Simulation summary

Compound; Space group; Case; Theory; Remark; Result; observed
FeCo2; C2/m, monoclinic; (001) surface plane, film thickness 11.9 Å; HISS; doubtful: it includes the strain energy of another functional's geometry; surface energy per unit area 2.58 J/m²; -
Rh3Pt5; I4/mmm, tetragonal; -; optB86b-vdW; doubtful: it includes the strain energy of another functional's geometry; heat of formation -0.01 eV/atom; -
RhHg2; P4/mmm, tetragonal; Zn at the Hg position, 1 out of 16; DFT-PBEsol; -; average DOS within approximately ±0.4 eV of the Fermi level 0.410 states/eV per atom; -
Au8Ag3In2; Cmmm, orthorhombic; neutral Au on the Ag site (12-fold site), supercell of 26 atoms; rev-vdW-DF2; -; average DOS within approximately ±0.4 eV of the Fermi level 0.305 states/eV per atom; -
Ca2IrPd3Sn4; P-4m2, tetragonal; Bi at the Sn position (site 1 of 3), 1 out of 16; DFT (r2SCAN); -; average DOS within approximately ±0.4 eV of the Fermi level 0.448 states/eV per atom; -
TiCoGeSi; Pmn21, orthorhombic; (100) surface plane, film thickness 5.7 Å; DFT (r2SCAN); -; "avg. NN distance r_NN 2.377 angstrom; film thickness (nucleus to nucleus) 4.311 angstrom; shortest nearest-neighbor distance 2.218 angstrom"; -
TaPt2; I4/mmm, tetragonal; (110) surface plane, film thickness 11.9 Å; DFT (r2SCAN); -; "avg. NN distance r_NN 2.689 angstrom; film thickness (nucleus to nucleus) 9.467 angstrom; shortest nearest-neighbor distance 2.675 angstrom"; -
NbNiAs; Pnma, orthorhombic; -; PBEsol+DMFT; -; "maximum long-time d-shell magnetic moment in the paramagnetic phase 0.071 μB; maximum equal-time d-shell moment 1.726 μB; quasiparticle mass enhancement factor m*/m_b 1.169"; -
Sc2MoSi2; P4/mbm, tetragonal; Ta at the Sc position, 1 out of 12; DFT (r2SCAN); -; average DOS within approximately ±0.4 eV of the Fermi level 0.535 states/eV per atom; -
hexagonal tantalum diboride; -; (10-11) surface plane, film thickness 4.1 Å; hybrid DFT (HSE06); doubtful: it includes the strain energy of another functional's geometry; surface energy per unit area 2.03 J/m²; -
Y2SiS; I41/amd, tetragonal; (100) surface plane, film thickness 11.2 Å; MS-PBEl; doubtful: it includes the strain energy of another functional's geometry; surface energy per unit area 0.68 J/m²; -
Pb4Cd2S3Se3; C2/m, monoclinic; -; DFT (r2SCAN); -; "lattice constant a 7.285 angstrom; unit-cell edge length b 12.54 angstrom; length of lattice vector c 7.285 angstrom; mass per unit volume 7.409 g/cm^3; avg. NN distance r_NN 2.838 angstrom; β (conventional cell) 110.9 °"; -
A15 Cr3Rh; Pm-3n; -; vdW-DF3-opt2; -; calculated electronic band gap 0.00 eV; band gap = 0 eV (A15, a metal, no gap)
La3Rh2In2Ga; Amm2, orthorhombic; -; hybrid DFT (HSE06); -; calculated electronic band gap 0.00 eV; -
trirutile nickel tantalate; -; (001) surface plane, film thickness 4.5 Å; HSEsol; -; maximum atom-resolved spin moment 1.753 μB; -
Mg2ScZrAu2Ag2; P-4m2, tetragonal; Ta at the Zr position, 1 out of 4; DFT (r2SCAN); -; average DOS within approximately ±0.4 eV of the Fermi level 0.494 states/eV per atom; -